First-principles data

Formula, Symmetry, System, Theory, Remark, Result
AgNb, "Cmmm, orthorhombic", keeping the MoAg lattice, PBEsol+SOC, -, density of states N(E) averaged over approximately EF ± 0.2 eV 0.689 states/eV per atom
Al3AsB2N6, "P3m1, trigonal", P = 3 GPa, r2SCAN+rVV10, doubtful, density of states N(E) averaged over approximately EF ± 0.4 eV 0.206 states/eV per atom